{"formula": "low-density amorphous structure of InGaZnO4 at 5.53 grams per cubic centimetre", "case": "In atom (bonded to 5 O; 3.98 Å from the defect) at an O vacancy holding two H (charge +2; as one H on metal and a hydroxyl; the missing O was bonded to 1 In and 2 Ga; nearest metals Ga at 1.7 Å, In at 2.2 Å, Ga at 2.5 Å, Zn at 3.0 Å and Ga at 3.5 Å)", "xc": "r2SCAN meta-GGA", "remark": "not checked against measurements; a learned potential made the glass; without the cell's charged background, about 0.2 eV higher per unit of positive charge; with the core hole its sign may differ", "initial-state In 1s binding-energy shift (relative to its element's mean in the defect-free film) [eV]": -0.18, "initial-state In 1s binding-energy shift (relative to the same atom without the defect) [eV]": 0.10}
{"formula": "amorphous In-Ga-Zn-O (In:Ga:Zn = 4:1:1)", "case": "O atom (bonded to 2 In and 1 Ga at 1.82 to 2.16 Å), defect-free, quenched sample 3", "xc": "r2SCAN with semicore states", "remark": "such values missed their lab check; a learned potential made the glass", "quadrupole coupling C_Q of ¹⁷O [MHz]": 5.48}
{"formula": "a free-standing (0001) film of 8 cation layers cut from α (corundum, R-3c) Al2O3", "case": "indexed on a 4.8 × 4.8 × 13.0 Å cell, with 3 H2O taken up on each face per 20 Å² cell", "xc": "one-shot HSE06 on r2SCAN+rVV10 orbitals and geometries", "remark": "not checked against measurements; sensitive to the arrangement of H; the k-mesh can miss a band edge", "electron affinity (from the bulk band edge, mean of both faces) [eV]": -1.62}
{"formula": "the reaction CHCHCHCCHCHC* → CCHCHCCHCHC* + H* on Rh(211)", "xc": "optB88-vdW//rev-vdW-DF2", "remark": "the same calculation in rev-vdW-DF2 missed its lab check", "activation barrier from the adsorbed reactant [eV]": 0.14}
{"formula": "amorphous In-Ga-Zn-O (In:Ga:Zn = 2:2:1)", "case": "O atom (bonded to 2 In, 1 Ga and 1 Zn; 3.89 Å from the defect) at interstitial H (charge -1; as H on metal; nearest metals Zn at 1.6 Å, In at 1.9 Å, In at 3.0 Å, Zn at 3.3 Å and Zn at 3.3 Å)", "xc": "LAK on r2SCAN geometries", "remark": "such values missed their lab check; a learned potential made the glass; usually not the lowest form at this charge; includes a lasting rearrangement of the glass", "quadrupole coupling C_Q of ¹⁷O [MHz]": 2.49}
{"formula": "Ru", "sg": "#194", "case": "vacancy-mediated Mo diffusion, on Ru's site, paired with a vacancy of Ru", "xc": "r2SCAN meta-GGA", "remark": "not checked against measurements", "migration barrier (in all three dimensions) [eV]": 2.33, "top of the highest hop in which the guest moves (above the lowest guest-vacancy pair) [eV]": 1.59, "solute-vacancy binding energy (positive if they attract) [eV]": 0.02}
{"formula": "gas-phase dissociative ionization e⁻ + SiMe3(iBu) → SiMe3⁺ + iBu + 2 e⁻", "xc": "B2GP-PLYP-D3(BJ)//ωB97X-D3(BJ)", "remark": "not checked against measurements", "thermochemical threshold energy at 0 K [eV]": 9.88}
{"formula": "bare Co(0001)", "case": "surface Co atom (bonded to 9 Co, and to C of the adsorbate; level with the adsorbate-free surface's top heavy atom; one of 3 alike) beside reacted SiMe3Cl (split into C2H6Si (on Co), CH3 (on Co) and Cl (on Co)), coverage 1.19 per nm²", "xc": "RPBE ΔSCF on r2SCAN+rVV10 geometries", "remark": "its lab check passed, but had no case like this; its calibration, in a metal, may not carry over; other products may be lower; about the mean of a spin-split line", "core-level Co 2p3/2 binding energy (from the Fermi level, calibrated to one measured line) [eV]": 778.16}
{"formula": "near-interface Si dangling bond with two C and one N back-bonds at nitrided SiO2 on 4H-SiC(11-20)", "case": "0.6 Å into the 4H-SiC from interface 2, total charge 0, reaction: Si• + NH3 → Si-NH2 + H", "xc": "r2SCAN+rVV10", "remark": "one path at one site in one model; the bonds that change differ from those named; not checked against measurements", "energy of the initial state relative to the neutral dangling bond alone and NH3 in the gas [eV]": -0.87, "energy of the transition state relative to the neutral dangling bond alone and NH3 in the gas [eV]": 0.83, "energy of the final state relative to the neutral dangling bond alone and NH3 in the gas [eV]": 0.26}
{"formula": "diamond (C)", "case": "substitutional Y (Y_C), neutral, 1 unpaired electron, 1e20 defects/cm³", "xc": "HSE06 (partly with r2SCAN force constants) + T-matrix and Boltzmann transport", "remark": "the same calculation in r2SCAN missed its lab check; leaves out scattering by the defect's spin or reorientation; from a small supercell, whose images affect the defect strongly; rough, as an atom is too loosely held to be harmonic", "mean phonon-defect scattering rate from the mass change alone (4 THz) [ns⁻¹]": 2.5, "mean phonon-defect scattering rate from the mass change alone (6 THz) [ns⁻¹]": 26, "mean phonon-defect scattering rate from the mass change alone (8 THz) [ns⁻¹]": 350, "mean phonon-defect scattering rate from the mass change alone (12 THz) [ns⁻¹]": 170, "mean phonon-defect scattering rate from the mass change alone (16 THz) [ns⁻¹]": 69, "mean phonon-defect scattering rate from the mass change alone (24 THz) [ns⁻¹]": 75}
{"formula": "amorphous In-Ga-Zn-O (In:Ga:Zn = 3:2:1)", "case": "Zn atom (neighbours O at 1.92, 2.00, 2.01 and 2.05 Å; nearest metal Ga at 2.99 Å; 2.05 Å from the defect) at an O vacancy holding one H (charge 0; as H on metal; the missing O was bonded to 1 Ga and 3 Zn; nearest metals Zn at 1.7 Å, Ga at 1.8 Å, Zn at 2.0 Å, In at 3.2 Å and Ga at 3.5 Å)", "xc": "LAK on r2SCAN geometries", "remark": "not checked against measurements; a learned potential made the glass; the isotropic part lacks core polarization; this form is never the stable one in HSE06", "isotropic ⁶⁷Zn hyperfine coupling [MHz]": -10.4, "principal ⁶⁷Zn hyperfine value (smallest in size) [MHz]": -9.5, "principal ⁶⁷Zn hyperfine value (middle in size) [MHz]": -9.8, "principal ⁶⁷Zn hyperfine value (largest in size) [MHz]": -11.8}
{"formula": "NiSi2", "case": "A step (close-packed, with a square microfacet) on the (111) surface, fluorite structure, unreconstructed, terrace ending in a whole Si-Ni-Si layer, one layer high, from the vicinal (113) surface with terraces 5.5 Å wide, third lowest-energy edge termination in PBEsol at midway chemical potentials, whose least coordinated atom is Ni with 4 neighbours, with 1 fewer Si atom per period than the crystal and its terraces would have", "xc": "DFT (PBEsol)", "remark": "such dipoles came out smaller than the few measured ones", "step dipole moment per period (positive if it lowers the work function) [D]": 0.072}
{"formula": "the aqueous cleavage of the Si-N bond of Si(OH)3-NHSiH3 (a cluster model of silicon nitride) by H2F3⁻", "case": "3 further explicit waters, etchant at 1 mol/L, associative path", "xc": "ωB97M-V/C-PCM//B3LYP-D4", "remark": "this method missed its lab check", "Gibbs energy of the reactant complex relative to the separated reactants (25 °C) [kJ/mol]": 10.8, "Gibbs energy of the first transition state relative to the separated reactants (Si-F forms, 25 °C) [kJ/mol]": 59.5, "Gibbs energy of the intermediate relative to the separated reactants (adduct, 25 °C) [kJ/mol]": -4.9, "Gibbs energy of the second transition state relative to the separated reactants (Si-N breaks, 25 °C) [kJ/mol]": -2.1, "Gibbs energy of the product complex relative to the separated reactants (25 °C) [kJ/mol]": -31.8}
{"formula": "H/Ge(110) surface, H-covered everywhere but the reaction site", "case": "reaction NH3(g) → NH2* + H* (dissociative adsorption) at two bonded surface atoms (bare Ge and bare Ge), 1.36 nm² cell", "xc": "rev-vdW-DF2//r2SCAN+rVV10", "remark": "not checked against measurements", "adsorption energy before reaction (negative if bound) [eV]": -1.02, "reaction energy (from the separated reactants to the product) [eV]": -0.80}
{"formula": "gaseous SiHEt2⁺", "case": "singlet, cation of: diethylhydridosilicon", "xc": "ωB97X-D3(BJ)", "Hirshfeld charge on the Si atom [e]": 0.60, "Hirshfeld charge on the lone H on the central Si [e]": -0.01, "least positive Hirshfeld charge on one ethyl ligand [e]": 0.13, "most positive Hirshfeld charge on one ethyl ligand [e]": 0.28}
{"formula": "pristine molybdenum (110) substrate", "case": "N atom (in C2H6N; bonded to 2 C, and to 2 Mo of the surface) of the adsorbed product of the step Ti(NMe2)4 → Ti(NMe2)3* + NMe2*, coverage 0.89 per nm²", "xc": "RPBE ΔSCF on r2SCAN+rVV10 geometries", "remark": "its lab check passed, but had no case like this; the product may have lower forms", "core-level N 1s binding energy (from the Fermi level, calibrated to one measured line) [eV]": 398.53}
{"formula": "HfSe2 monolayer on a polar single-layer CuInP2Se6 substrate", "case": "√3×√3 on 1×1 cells, rotated by 30°, the polar layer strained to fit, the polar layer's dipole towards HfSe2, which lies on its side with the Cu", "xc": "r2SCAN+rVV10", "remark": "not checked against measurements", "valence band offset (HfSe2's edge minus the polar layer's) [eV]": -0.137, "valence band edge of HfSe2 relative to the vacuum below the polar layer [eV]": -6.221, "conduction band offset (HfSe2's edge minus the polar layer's) [eV]": -0.553, "conduction band edge of HfSe2 relative to the vacuum below the polar layer [eV]": -5.277}
{"formula": "HfO2/SiO2 on Si(001) (model 2)", "case": "Si atom (bonded to 3 Si at 2.35 to 2.38 Å; 0.0 Å from the defect's centre; 0.4 Å into the Si from the Si/SiO2 interface at the channel's upper face) at a Si dangling bond (backed by three Si) (charge -1; 0.4 Å into the Si from the Si/SiO2 interface at the channel's upper face) in a stack", "xc": "HSE06 hybrid DFT", "remark": "one small model of the interface", "intrinsic-atomic-orbital (IAO) charge of Si (ground state) [e]": -0.32}
{"formula": "gas-phase electron-impact dissociative ionization e + GeCl3(O2CH) → GeCl2(O2CH)⁺ + Cl + 2e", "xc": "PBE0-D3(BJ)//ωB97X-D3(BJ)", "remark": "not checked against measurements", "thermochemical threshold energy at 0 K [eV]": 11.34}
{"formula": "gas-phase S-loss channel [WS2]⁺ → [WS]⁺ + S", "xc": "ωB97M-V//ωB97X-D3(BJ)", "remark": "not checked against measurements", "dissociation energy at 0 K [eV]": 4.53}
{"formula": "gas-phase dissociative electron attachment e⁻ + tBuNH2 → (CH3)2CNH2 + CH3⁻", "case": "parent molecule: tert-butylamine", "xc": "PBE0-D3(BJ)//ωB97X-D3(BJ)", "remark": "not checked against measurements", "thermochemical threshold energy at 0 K [eV]": 3.32}
{"formula": "Al 5-atom cluster supported on TiN(111) with a complete O layer occupying the next layer of N sites", "case": "lowest form found, unreacted with the surface", "xc": "RPBE", "remark": "the same calculation in r2SCAN+rVV10 missed its lab check; a larger cell may hold a lower, longer shape; an idealized termination", "binding energy per atom against isolated adatoms (positive if bound) [eV]": -0.13, "energy to detach one atom as an isolated adatom [eV]": -0.49, "energy per atom relative to the bulk metal [eV]": 0.28, "binding energy per atom against free atoms (positive if bound) [eV]": 2.87, "energy to split into adsorbed clusters of 3 and 2 atoms [eV]": 0.06}
{"formula": "gas-phase dissociative ionization e⁻ + ZnEt(SiMe3) → ZnEt + SiMe3⁺ + 2 e⁻", "xc": "ωB97M-V//ωB97X-D3(BJ)", "remark": "not checked against measurements", "thermochemical threshold energy at 0 K [eV]": 8.95}
{"formula": "Si transfer from adsorbed SiCH3 to the Co/Si-terminated CoSi(100) surface to give CH3* and Si*", "xc": "rev-vdW-DF2", "C-Si distance in the transition state (breaking bond) [Å]": 2.40, "magnitude of the transition state's imaginary frequency (rigid slab) [cm-1]": 254, "net Bader charge on the adsorbate in the transition state [e]": 0.06, "zero-point correction to the forward barrier [eV]": -0.05}
{"formula": "amorphous InZnO_x (In/Zn = 5/1)", "case": "O atom (bonded to 4 In at 2.15 to 2.26 Å), defect-free, quenched sample 2", "xc": "r2SCAN meta-GGA", "remark": "such values missed their lab check; a learned potential made the glass; the sign means little, as η is near 1", "quadrupole coupling C_Q of ¹⁷O [MHz]": -1.76, "field-gradient asymmetry η": 0.92}
{"formula": "clean Pt(111) compared with amorphous SiO2 with an OH density of 4.1 nm⁻²", "case": "initial uptake of MoCl5 after the inhibitor trimethoxy(propyl)silane (100 Pa; a full layer wherever it stays), precursor at 10 Pa", "xc": "transition-state theory on rev-vdW-DF2//r2SCAN+rVV10 (no better than guessing on published processes)", "remark": "this method missed its lab check on sticking probabilities; first steps on ideal surfaces, not a film's selectivity; one patch of a glass that a learned potential made; the slab has a lower form; this approach missed its lab check on selectivity; uptake on Pt(111) is rough; uptake on SiO2 may be too low", "log10 of the uptake rate on Pt(111) over that on SiO2 (250 °C)": 2.0, "log10 of the uptake rate on Pt(111) over that on SiO2 (400 °C)": 2.5}
{"formula": "Fd-3m Ge_(1−x)Ga_x with x = 1.85% (8.1×10²⁰ substitutional Ga atoms per cm³)", "case": "periodic array of neutral dopants, at the undoped r2SCAN lattice, no spin-orbit coupling, conduction band edge taken at L", "xc": "HSE06 on r2SCAN geometries", "remark": "not checked against measurements", "shift of the valence band edge on doping (aligned at the host's cores) [eV]": 0.136, "spectral weight kept by the valence band edge [%]": 97, "share of the valence band edge on Ga [%]": 3.1, "shift of the conduction band edge on doping (aligned at the host's cores) [eV]": 0.067, "spectral weight kept by the conduction band edge [%]": 98, "share of the conduction band edge on Ga [%]": 0.9}
{"formula": "process WF4(NH2)(g) + e⁻ → WF3(NH2)(g) + F⁺(g) + 2e⁻", "xc": "r2SCAN-D4//ωB97X-D3(BJ)", "remark": "not checked against measurements", "thermochemical threshold energy at 0 K [eV]": 23.05}
{"formula": "doubly H-occupied O vacancy in amorphous indium gallium zinc oxide (In:Ga:Zn = 1:1:4)", "case": "mean over sites", "xc": "HISS + transition-state theory with r2SCAN prefactors", "remark": "a learned potential made the glass; not checked against measurements; a larger cell would probably lower r2SCAN's barrier at some sites", "log10 of the lowest-barrier hop's rate per second (charge 0, from two H on metals to H2, at 100 °C)": -11.0, "log10 of the lowest-barrier hop's rate per second (charge 0, from two H on metals to H2, at 250 °C)": -4.0, "log10 of the lowest-barrier hop's rate per second (charge 0, from two H on metals to H2, at 400 °C)": -0.1}
{"formula": "neutral V atom interacting with a neutral Rb atom in vacuum", "case": "lowest electronic state found, relative to the separate atoms", "xc": "scalar-relativistic LDA", "remark": "not checked against measurements", "interaction energy (0.25 Å apart) [eV]": 8956.1, "interaction energy (0.3 Å apart) [eV]": 5887.9, "interaction energy (0.35 Å apart) [eV]": 4056.8, "interaction energy (0.4 Å apart) [eV]": 2770.7, "interaction energy (0.45 Å apart) [eV]": 1957.3, "interaction energy (0.5 Å apart) [eV]": 1431.1}
{"formula": "bare monoclinic HfO2(-111)", "case": "C atom (in C5HF6O2; bonded to O and 2 C; one of 2 alike) of reacted hexafluoroacetylacetone (enol) (split into C5HF6O2 (on Hf) and H (on O)), coverage 0.76 per nm²", "xc": "PBEsol ΔSCF on r2SCAN+rVV10 geometries", "remark": "its lab check passed, but had no case like this; other products may be lower; less sure, as electrons probably drifted into a level that the hole pulls down", "core-level C 1s binding energy (from the vacuum level of the adsorbate-free surface, calibrated to one measured line) [eV]": 292.81}
{"formula": "NiSi", "sg": "#62", "case": "interstitial Sn atom (Sn_i)", "xc": "optB86b-vdW on r2SCAN geometries", "remark": "not checked against measurements; it pushes an atom of Ni off its site", "solution energy (against bulk Sn) [eV]": 4.21}